First-principles data

compound, system, method, remark, result
(101) surface of α-cristobalite SiO2 with 4.9 Q³ silanols per nm², "reaction La-O-H* + Zr(NMe2)4 → La-O-Zr(NMe2)3* + HNMe2 (next cycle's ligand exchange; following O-H* + LaCp3 → O-La(C5H5)2* + CpH and then O-La(C5H5)2* + H2O → O-La(C5H5)(OH)* + CpH and then O-La(C5H5)(OH)* + H2O → O-La(OH)2* + CpH; the grafted La is bonded to two O and two OH of the surface), computational cell spanning 1.63 nm^2", transition-state theory on HSE06-D3(BJ)//r2SCAN+rVV10, r2SCAN+rVV10 missed its lab check on barriers; a barrierless path may exist; a lower path may exist; other bonds change too; the starting surface has a lower form, log10(k/s⁻¹) from the adsorbed state at 100 °C 0.9; log10(k/s⁻¹) from the adsorbed state at 200 °C 3.2; log10(k/s⁻¹) from the adsorbed state at 300 °C 4.8; log10(k/s⁻¹) from the adsorbed state at 400 °C 5.8
β-Si3N4(0001) functionalized with 6.0 NH2 and 6.0 NH per square nanometer, "reaction N-H* + SiH3(NEt2) → N-SiH3* + HNEt2 (first ligand exchange), computational cell spanning 1.50 nm^2", transition-state theory on r2SCAN+rVV10, this method missed its lab check on barriers, log10(k/s⁻¹) from the adsorbed state at 100 °C -3.6; log10(k/s⁻¹) from the adsorbed state at 200 °C -0.4; log10(k/s⁻¹) from the adsorbed state at 300 °C 1.7; log10(k/s⁻¹) from the adsorbed state at 400 °C 3.2
(100)-oriented Si0.5Ge0.5 with a 2×1 surface whose dimer atoms each carry one Cl, "etch step (*Si)GeCl3 → *SiCl + GeCl2(g) (GeCl2 leaving; once the site has reacted with 2 Cl2), at the Ge that starts bonded to Cl at 2.18, Cl at 2.18, Cl at 2.20, Cl at 2.77 and Si at 2.53 Å, whose 2.18 Å bond breaks, whose 2.53 Å bond breaks, 1.22 nm² cell", transition-state theory on HSE06-D3(BJ)//r2SCAN+rVV10 with a ωB97M-V cluster correction, r2SCAN+rVV10 missed its lab check on barriers; a lower path may exist; includes the strain of a crowded layer; one random arrangement of the alloy, log10(k/s⁻¹) for barrier crossing at 25 °C 5.5; log10(k/s⁻¹) for barrier crossing at 250 °C 8.7; log10(k/s⁻¹) for barrier crossing at 600 °C 10.4
amorphous HfO2 with 6.7 OH per nm², "reaction O-TiCl3* + H2O → O-TiCl2(OH)* + HCl (co-reactant's ligand exchange; following O-H* + TiCl4 → O-TiCl3* + HCl; the grafted Ti is bonded to one O and one OH of the surface), 1.19 nm² cell", transition-state theory on rev-vdW-DF2//r2SCAN+rVV10, r2SCAN+rVV10 missed its lab check on barriers; one patch of a glass that a learned potential made; the products lie above the transition state, log10(k/s⁻¹) from the adsorbed state at 300 °C 8.4; log10(k/s⁻¹) from the adsorbed state at 400 °C 8.9
otherwise clean Si(001)-2×1, "reaction SiCl2* → SiCl* + Cl* (decomposition of an adsorbed fragment; the group's Cl moves to a surface Si atom that is bonded to its site) bridging neighbouring atoms of two dimers in one row (Si and Si), 2.36 nm² cell", transition-state theory on RPBE//r2SCAN+rVV10, "r2SCAN+rVV10 missed its lab check on barriers; a state with two lone dangling bonds may have a lower, spin-polarized form", log10 of the rate constant in s⁻¹ at 400 °C 10.3; log10 of the rate constant in s⁻¹ at 600 °C 10.8; log10 of the rate constant in s⁻¹ at 800 °C 11.1; log10 of the rate constant in s⁻¹ at 1000 °C 11.4